Simulation summary

r²SCAN-L gives ZrP2O6F2 (P-3m1) (remark: doubtful: it includes the strain energy of another functional's geometry) an E_form of -2.78 eV atom⁻¹. DFT (PBEsol) predicts that β-sodium gallate has an E_form of -1.90 eV atom⁻¹. r²SCAN+D3(BJ) gives Ta2Te3 (P2_1/m) an E_form of -0.35 eV atom⁻¹. OFR2 predicts that MgIrGe (P-62m) (remark: doubtful: it includes the strain energy of another functional's geometry) has an E_form of -0.43 eV atom⁻¹. DFT (PBEsol) gives Ru2PtNiAl4 (R-3m) an E_form of -0.78 eV atom⁻¹. SG4 predicts that ordered Ba0.5Sr0.5Bi2S6 (C2/m) (remark: doubtful: it includes the strain energy of another functional's geometry) has an E_form of -0.25 eV atom⁻¹. hybrid DFT (HSE06) predicts that SrAl2Te4 (I422) has an E_form of -0.99 eV atom⁻¹. PBEsol+D3(BJ) predicts that Ba2Mg3AlGe4 (P-4m2) has an E_form of -0.50 eV atom⁻¹. rVV10 predicts that HfPt4S4Se6 (Cm) has an E_form of -0.56 eV atom⁻¹. DFT (r2SCAN) gives VNi2Al (P4/mmm) (remark: doubtful: it includes the strain energy of another functional's geometry) an E_form of -0.39 eV atom⁻¹. DFT (PBEsol) gives CsPdTe (C2/m) an E_form of -0.68 eV atom⁻¹. DFT (LDA) predicts that Ba5Zn4Ga (P4/mmm) (remark: doubtful: it includes the strain energy of another functional's geometry) has an E_form of -0.09 eV atom⁻¹.